{"formula": "Zr₂PtS₂Se₄", "sg": "P3m1, No. 156", "xc": "rVV10", "Hill shear modulus [GPa]": 25.52, "Young's modulus (Voigt–Reuss–Hill average) [GPa]": 63.12, "elastic modulus C11 [GPa]": 124.9, "elastic modulus C12 [GPa]": 30.71, "elastic modulus C13 [GPa]": 15.78, "elastic modulus C33 [GPa]": 41.04}
{"formula": "ordered CdPbP₁.₅Sb₀.₅", "sg": "C2, No. 5", "xc": "DFT-PBEsol", "lowest Γ-point phonon frequency excluding acoustic modes (imaginary reported as negative) [cm⁻¹]": 38.71}
{"formula": "SrReGe", "sg": "P4/nmm, No. 129", "xc": "DFT-HSE06", "electronic DOS in a window of about ±0.2 eV centered on the Fermi energy [states/eV per atom]": 0.674}
{"formula": "Cu₉SnRh₂", "sg": "Immm, No. 71", "xc": "optB86b-vdW", "remark": "doubtful: it includes the strain energy of another functional's geometry", "formation enthalpy [eV atom⁻¹]": 0.0}
{"formula": "ordered HgS₀.₂₅Te₀.₇₅", "sg": "P3m1, No. 156", "xc": "DFT-r2SCAN", "cell volume per atom [Å³ per atom]": 33}
{"formula": "TiNbSi4", "sg": "P-1", "xc": "MACE-MPA-0 (machine-learned potential)", "Hill shear modulus [GPa]": 90.26, "Young's modulus (Voigt–Reuss–Hill average) [GPa]": 228.6, "highest zone-center phonon frequency of the computed cell [cm⁻¹]": 388.6, "NbSi₂–TiSi₂ mixing energy (Cmcm endmembers as reference) [meV/atom]": -15.53, "Poisson's ratio νH in the Hill approximation": 0.266, "longitudinal wave speed cL in a polycrystal [km/s]": 7.696}
{"formula": "ScNi₄Cd", "sg": "F-43m, No. 216", "case": "at the lattice parameters of ScNi₄Zn", "xc": "DFT-r2SCAN", "electrical resistivity at 300 K [micro-ohm cm]": 10}
{"formula": "Zr6C", "sg": "P-31m", "xc": "PET-MAD-S 1.6 (machine-learned potential)", "Hill shear modulus [GPa]": 49.80, "Young's modulus (Voigt–Reuss–Hill average) [GPa]": 125.8, "elastic modulus C11 [GPa]": 162.6, "elastic modulus C12 [GPa]": 53.94, "elastic modulus C13 [GPa]": 48.33, "elastic modulus C33 [GPa]": 169.8}
{"formula": "LiAgTe", "sg": "F-43m", "xc": "DFT-HSE06", "theoretical smallest direct gap [eV]": 1.635}
{"formula": "MgNiP", "sg": "P-6m2", "xc": "SevenNet-0 (machine-learned potential)", "elastic modulus C44 [GPa]": 20.75, "Poisson's ratio νH in the Hill approximation": 0.390, "longitudinal wave speed cL in a polycrystal [km/s]": 6.282, "polycrystalline shear wave velocity [km/s]": 2.672, "elastic Debye temperature θD [K]": 365.8}
{"formula": "Li₂BiSbSe₄", "sg": "P2/m, No. 10", "case": "at the lattice parameters of Li₂BiSbS₄", "xc": "DFT-r2SCAN", "remark": "doubtful", "mean high-frequency relative permittivity": 12.62, "zero-frequency electronic refractive index (directional average)": 3.553}
{"formula": "CaYIr2Ga", "sg": "Imm2", "case": "+1.5% shear strain between [001] and [100]", "xc": "optB88-vdW", "electronic DOS in a window of about ±0.2 eV centered on the Fermi energy [states/eV per atom]": 0.542}
{"formula": "YNbO₄", "sg": "F-43m, No. 216", "expt.": "YNbO4 (M fergusonite (monoclinic), C2/c): highest zone-centre phonon = 832 cm⁻¹ (Raman-active modes only, Raman spectroscopy)", "xc": "BEEF-vdW", "remark": "without LO-TO splitting", "highest phonon wavenumber at q = 0 (without LO–TO splitting) [cm⁻¹]": 923}
{"formula": "LuRu₂", "sg": "Fd-3m, No. 227", "xc": "DFT-PBEsol", "formation enthalpy [eV atom⁻¹]": -0.3}
{"formula": "ordered CuGaTe₁.₅S₀.₅", "sg": "C2, No. 5", "xc": "AM05", "theoretical VBM–CBM gap [eV]": 0.5}
{"formula": "CuCd2GaS4", "sg": "I-4", "xc": "DFT-r2SCAN", "lowest Γ-point phonon frequency excluding acoustic modes (imaginary reported as negative) [cm⁻¹]": 61.59}